* cubic Tl<sub>3</sub>TaTe<sub>4</sub> (space group I-43m, No. 217): DD-RSH-CAM calculated band gap E<sub>g</sub> 1.82 eV
* monoclinic SnCdS<sub>2</sub> (space group Pm, No. 6), at the lattice parameters of SnGeS<sub>2</sub>: r2SCAN+rVV10 calculated band gap E<sub>g</sub> 0.62 eV
* TiMnRhPb (space group F-43m): PET-OMat-S (machine-learned potential) Hill-averaged shear modulus G<sub>H</sub> 62.59 GPa, polycrystalline Young's modulus (Hill) 167.0 GPa, elastic stiffness constant C<sub>11</sub> 239.5 GPa, elastic stiffness constant C<sub>12</sub> 131.9 GPa, elastic stiffness constant C<sub>44</sub> 69.26 GPa, Poisson's ratio from the Hill-averaged bulk and shear moduli 0.334
* rhombohedral InGa<sub>3</sub>AsSb<sub>3</sub> (space group R3m, No. 160), (0001)-plane biaxial strain: -4.5%: DFT-r2SCAN lattice parameter a 4.138 Å, unit-cell edge length c 43.61 Å, density 5.886 g cm⁻³, average nearest-neighbor distance 2.562 Å, shortest As nearest-neighbour distance 2.452 Å, first-shell As bond distance (max.) 2.509 Å
* Hf2Ir2BiSb (space group P-4m2): DFT-HSE06 ΔH<sub>mix</sub> relative to HfIrSb (F-43m) and HfIrBi (F-43m) 2.271 meV/atom
* AgCuAl6 (space group P4/mmm): HISS+SOC calculated band gap E<sub>g</sub> 0.00 eV
* tetragonal PtPd<sub>2</sub>Cd (space group P4/mmm, No. 123): DFT-r2SCAN atomic volume 16.0 Å^3/atom
* rhombohedral ordered Ge<sub>1.5</sub>Sn<sub>0.5</sub>O<sub>3</sub> (space group R-3, No. 148): v2-sregTM calculated minimum direct band gap 1.954 eV
* cubic Hf<sub>3</sub>Rh (space group Fm-3m, No. 225): DFT-HSE06 calculated band gap E<sub>g</sub> 0.00 eV
* Ca2ZnNi2 (space group Immm), -0.8% biaxial strain in the (100) plane: HSEsol electronic DOS in a window of about ±0.2 eV centered on the Fermi energy 0.381 states/eV per atom, strain energy 0.741 meV/atom, average in-plane stress (tensile positive) -0.695 GPa
* orthorhombic Sc<sub>2</sub>S<sub>3</sub> (space group Pnma, No. 62): vdW-DF3-opt2 calculated band gap E<sub>g</sub> 0.20 eV; vs measured: Sc2S3 (Fddd): band gap = 2.8 eV
* ZrTiZnN (space group P2/m): DFT-PBEsol electronic DOS in a window of about ±0.4 eV centered on the Fermi energy 0.559 states/eV per atom, Hill-averaged shear modulus G<sub>H</sub> 67.32 GPa, polycrystalline Young's modulus (Hill) 173.3 GPa, maximum zone-centre vibrational frequency of the computational cell 618.0 1/cm, ΔH<sub>mix</sub> relative to Ti<sub>2</sub>ZnN (R-3m) and Zr<sub>2</sub>ZnN (R-3m) 57.45 meV/atom, Poisson's ratio from the Hill-averaged bulk and shear moduli 0.287
* orthorhombic RbHS (space group Cmcm, No. 63), (001)-plane biaxial strain: +2%: RS-DDH calculated band gap E<sub>g</sub> 5.70 eV
* tetragonal Co<sub>2</sub>PdPt<sub>5</sub> (space group I4/mmm, No. 139), uniaxially strained by +2.4% along [001], zero transverse strain: MS0 electronic DOS in a window of about ±0.2 eV centered on the Fermi energy 1.494 states/eV per atom, spin polarization P close to the Fermi level -55.74 %, largest on-site spin moment 2.291 Bohr magnetons
* triclinic Sn<sub>3</sub>GeSi<sub>2</sub> (space group P-1, No. 2): PET-MAD-S 1.6 (machine-learned potential) K<sub>0</sub> 56 GPa
* hexagonal KAgSe (space group P6<sub>3</sub>/mmc, No. 194): HLE16 calculated band gap E<sub>g</sub> 1.64 eV
* monoclinic ZnAu<sub>2</sub>Al (space group Cm, No. 8): PET-OMAD-S (machine-learned potential) lowest zone-centre optic mode frequency (negative when imaginary) 76.05 1/cm
* Ga2AlSb3 (space group Cmc21): DFT-r2SCAN (remark: without LO-TO splitting) highest Γ-point phonon frequency 310 1/cm
* CuK₄O₂RbTe (space group P4/mmm): DFT-HSE06 calculated minimum direct band gap 2.538 eV
* SrBa3S4 (space group R-3m): DFT-PBEsol E<sub>f</sub> -2.16 eV atom⁻¹
* trigonal AgTlSnCl<sub>6</sub> (space group P312, No. 149): optB88-vdW atomic volume 30.4 Å^3/atom
* KRbLi2ZrTe4 (space group P2): rSCAN (remark: doubtful: it includes the strain energy of another functional's geometry) ΔH<sub>mix</sub> relative to Rb<sub>2</sub>Li<sub>2</sub>ZrTe<sub>4</sub> (C222) and K<sub>2</sub>Li<sub>2</sub>ZrTe<sub>4</sub> (C222) 0.242 meV/atom
* trigonal YLaAl<sub>2</sub>Si<sub>2</sub> (space group P-3m1, No. 164): DFT-r2SCAN density 4.319 g cm⁻³, average nearest-neighbor distance 2.675 Å, lattice parameter a 4.189 Å, unit-cell edge length c 8.550 Å, average nearest-neighbor distance at the 12-coordinate Y site 3.156 Å
* tetragonal LaCuSb (space group I4<sub>1</sub>md, No. 109): DFT-PBEsol E<sub>f</sub> -0.79 eV atom⁻¹
* trigonal B<sub>6</sub>AsN<sub>5</sub> (space group P31m, No. 157): PET-OMAD-S (machine-learned potential) K<sub>0</sub> 283 GPa
* Cu4SSeTe2 (space group P3m1): SCAN+rVV10 electronic DOS in a window of about ±0.2 eV centered on the Fermi energy 0.709 states/eV per atom
* GaAl4Sb5 (space group I-4m2): DFT-PBEsol direction-averaged hole mass m<sub>h</sub> (harmonic mean) 0.160 m_e, Hill-averaged shear modulus G<sub>H</sub> 29.29 GPa, polycrystalline Young's modulus (Hill) 74.30 GPa, elastic stiffness constant C<sub>11</sub> 98.24 GPa, elastic stiffness constant C<sub>12</sub> 22.69 GPa
* rhombohedral SrCO<sub>3</sub> (space group R3m, No. 160), ε_[1-100] = -1%, uniaxial: r2SCAN+D3(BJ)-ATM static k value 7.6; vs measured: unstrained SrCO3 (strontianite, Pnma): static permittivity = 8.85 (at 167 kHz)
* cubic NaMgLaAg (space group F-43m, No. 216): r2SCAN+rVV10 electronic DOS in a window of about ±0.2 eV centered on the Fermi energy 0.887 states/eV per atom, mean Fermi velocity ⟨v<sub>F</sub>⟩ 3.509 10⁵ m/s
* trigonal MgCo<sub>3</sub>Mn<sub>6</sub>O<sub>16</sub> (space group P3m1, No. 156): PBEsol+DMFT (remark: not the ground state) largest persistent d-electron local moment in the paramagnet 2.956 Bohr magnetons, largest equal-time local magnetic moment of any d shell 3.142 Bohr magnetons
* tetragonal Ir<sub>2</sub>CoGa (space group P4/mmm, No. 123): DFT-HSE06 (remark: not the ground state; doubtful) lowest zone-centre optic mode frequency (negative when imaginary) 91.37 1/cm
* tetragonal ZnTa<sub>2</sub>O<sub>6</sub> (space group P4<sub>2</sub>/mnm, No. 136), ε_[001] = +1.5%, uniaxial: DFT-PBEsol lowest zone-centre optic mode frequency (negative when imaginary) 33.34 1/cm, average high-frequency dielectric constant 5.679, directionally averaged long-wavelength refractive index 2.383, linear birefringence (e-ray index minus o-ray index) 0.087